DFT results

oxygen vacancy near the a-ZrO2/a-Al2O3 interface (3.1 Å into the amorphous ZrO2 from interface 2, at a site bonded to 2 Zr) was studied in r2SCAN (remark: one site in one model; shallow levels aren't counted; a lower structure may be missing), where its stable charge state at the VBM of amorphous ZrO2 equals 2 e and its stable charge state at the CBM of amorphous ZrO2 equals 0.00 e.
gaseous LaCl3(CO) was studied in PBE0-D3(BJ), where its permanent dipole moment equals 0.97 D, its ε_HOMO equals -8.76 eV, its calculated HOMO–LUMO gap equals 6.28 eV, its zero-point energy (ZPE) equals 24.4 kJ/mol, its standard molar entropy S°_m(298 K) equals 423 J/(mol K) and its wavenumber of the strongest IR-active mode in the harmonic approximation equals 318 cm⁻¹.
The reaction SiH2Cl2(g) → SiHCl2* + H* (dissociative adsorption) at the two atoms of the upper terrace's last dimer (bare Si and bare Si) on clean Si(001)-(2×1) terraces separated by rebonded SB steps (4.73 nm² cell) was studied in transition-state theory on HSE06-D3(BJ)//r²SCAN+rVV10 (remark: r2SCAN+rVV10 missed its lab check on barriers; the steps were kept buckled, though a level form with spins is lower in some methods), where its log10(rate/s⁻¹) per free site from the gas at 1 Torr, 400 °C equals 3.2, its log10(rate/s⁻¹) per free site from the gas at 1 Torr, 600 °C equals 2.8, its log10(rate/s⁻¹) per free site from the gas at 1 Torr, 800 °C equals 2.6, its log10(rate/s⁻¹) per free site from the gas at 1 Torr, 1000 °C equals 2.5, its log10 of the surface reaction rate constant in s⁻¹, starting from the adsorbed state, at 400 °C equals 8.9 and its log10 of the surface reaction rate constant in s⁻¹, starting from the adsorbed state, at 600 °C equals 9.6.
gaseous La(iPrCp)2 (name: bis(isopropylcyclopentadienyl)lanthanum) was studied in PBE0-D3(BJ)//ωB97X-D3(BJ) (remark: not checked against measurements; not a one-electron transition, so may not be a spectrum's first strong band), where its vertical electron affinity equals 0.35 eV.